monoclinic ordered Sn0.75Ge0.25Te (P2/c), -1.5% [001] uniaxial strain
functional: r²SCAN
volume: 31 Å³ per atom

orthorhombic ordered Fe7Al0.5Ga0.5 (Cmmm)
functional: HSE06
net moment: 2.5 μB per atom

chalcopyrite AgGaS2, +1.2% biaxial strain parallel to (100)
functional: r²SCAN
onset of strong absorption (10 per μm): 2.928 eV
reflectance at 589 nm: 22.05 %
refractive index at 589 nm: 2.761
extinction coefficient at 589 nm: 0.147
refractive index at 193 nm: 2.507
extinction coefficient at 193 nm: 1.571
experimental value: unstrained AgGaS2 (chalcopyrite, I-42d): refractive index = 2.4 (mid-infrared)

rhombohedral AuInSe2 (R-3m)
functional: r²SCAN
volume: 22 Å³ per atom

orthorhombic NiZn2O4 (Imma), -2.25% biaxial strain parallel to (010)
functional: PBEsol
energy relative to the unstrained cell: 10.22 meV/atom
mean in-plane stress, positive in tension: -6.596 GPa

trigonal Co3Ni2 (P-3m1)
functional: PET-OMat-S (machine-learned potential)
lowest optical phonon at the zone centre (negative if imaginary): 44.87 cm⁻¹

tetragonal Pd5AuBi (P4/mmm)
functional: r²SCAN
density: 12.55 g/cm³
mean distance to the nearest neighbour: 2.776 Å
lattice constant a: 3.982 Å
lattice constant c: 7.831 Å
mean distance from the Bi site to its 8 nearest neighbours: 2.760 Å

trigonal ordered Ga0.5Al0.5As (P3m1)
functional: HSE06
theoretical smallest direct gap: 1.624 eV